r2SCAN+rVV10 predicts that (Ti, C)-codoped zb-Al₀.₆₇Sc₀.₃₃N (Ti on 8.33% of cation sites, C on 8.33% of anion sites) (fully relaxed, single Al₂₈Sc₁₆Ti₄C₄N₄₄ SQS) has an average Bader charge of Al of 2.47 e, an average Bader charge of Sc of 1.86 e, an average Bader charge of Ti of 1.89 e, an average Bader charge of N of -2.21 e and an average Bader charge of C of -2.33 e. r2SCAN+rVV10 gives held-flat layered hexagonal Al₀.₇₅Sc₀.₂₅N with 6.25% O substituting on the anion sublattice and 2.08% charge-compensating vacancies on the cation sublattice (pinned to the wurtzite polymorph's (0001) surface mesh, biaxial in-plane strain of -1%, cation disorder from a single Al₃₅Sc₁₂N₄₅O₃ SQS) an average Bader charge of Al of 2.52 e, an average Bader charge of Sc of 1.86 e, an average Bader charge of N of -2.35 e and an average Bader charge of O of -1.60 e. r2SCAN+rVV10 gives AlN, layered hexagonal, buckling suppressed by constraint, Y dopant on 8.33% of cation sites (pinned to the wurtzite polymorph's (0001) surface mesh, biaxial in-plane strain of +3%, cation disorder from a single Al₄₄Y₄N₄₈ SQS) an average Bader charge of Al of 2.52 e, an average Bader charge of Y of 1.94 e and an average Bader charge of N of -2.47 e. r2SCAN+rVV10 predicts that cubic zinc-blende AlN with 12.5% of the cations substituted by B and 12.5% by Gd (fully relaxed, single Al₃₆B₆Gd₆N₄₈ SQS) has an average Bader charge of Al of 2.48 e, an average Bader charge of Gd of 1.87 e, an average Bader charge of B of 2.23 e and an average Bader charge of N of -2.38 e. r2SCAN+rVV10 gives layered hexagonal (held flat) AlN with Mg on 16.7% of the cation sites and Zr on 16.7% of the cation sites (clamped to the wurtzite phase's (0001) plane at 0% biaxial strain, one quasi-random Al32Mg8Zr8N48 cell) an average Bader charge of Al of 2.52 e, an average Bader charge of Mg of 1.70 e, an average Bader charge of Zr of 2.28 e and an average Bader charge of N of -2.34 e. r2SCAN+rVV10 gives zinc blende AlN with Li on 4.17% of the cation sites and Hf on 8.33% of the cation sites (stress-free, one quasi-random Al42Hf4Li2N48 cell) an average Bader charge of Al of 2.49 e, an average Bader charge of Li of 0.87 e, an average Bader charge of Hf of 2.29 e and an average Bader charge of N of -2.40 e. r2SCAN+rVV10 gives zinc blende AlN with C on 4.17% of the anion sites and O on 4.17% of the anion sites (stress-free, Al48C2N44O2 cell) an average Bader charge of Al of 2.49 e, an average Bader charge of N of -2.49 e, an average Bader charge of C of -3.07 e and an average Bader charge of O of -1.80 e. r2SCAN+rVV10 gives the antipolar Pbca phase of ZrO₂ with Al and Ta substituted on 6.25% and 6.25% of the cation sites, respectively (on a (001) polar-phase template at -2% epitaxial strain, in its own energetically favored orientation, one Zr₂₈Al₂Ta₂O₆₄ quasirandom configuration) an average Bader charge of Al of 2.59 e, an average Bader charge of Zr of 2.69 e, an average Bader charge of Ta of 3.03 e and an average Bader charge of O of -1.35 e. r2SCAN+rVV10 predicts that Al/W co-doped tetragonal HfO₂ (P42/nmc) with 12.5% Al and 6.25% W on the cation sites (fully relaxed, single Hf₂₆Al₄W₂O₆₄ SQS) (remark: the tetragonal cell is distorted, and is tetragonal only on average) has an average Bader charge of Al of 2.59 e, an average Bader charge of Hf of 2.73 e, an average Bader charge of W of 3.13 e and an average Bader charge of O of -1.37 e.